Crystal & System & Theory & Remark & C 1s chemical shift with respect to C bonded to 3 H and C in BDEAS vapor [eV] & Initial-state part of the C 1s shift (relative to C bonded to 3 H and C in gaseous SiH2(NEt2)2) [eV] & Final-state (screening) part of the C 1s shift (relative to C bonded to 3 H and C in gaseous SiH2(NEt2)2) [eV] \\
\hline
(-111) face of monoclinic-phase HfO2 hydroxylated to 2.3 terminal and 2.3 bridging OH nm⁻² with 2.3 coadsorbed H2O nm⁻² & C atom (in C4H12NSi; bonded to 3 H and C; one of 2 alike) of the adsorbed product of the step O-H* + SiH2(NEt2)2 → O-SiH2(NEt2)* + HNEt2, θ = 0.76 nm⁻² & r2SCAN ΔSCF on r2SCAN+rVV10 geometries & not checked against measurements; the product may have lower forms & -0.44 & 0.38 & -0.82 \\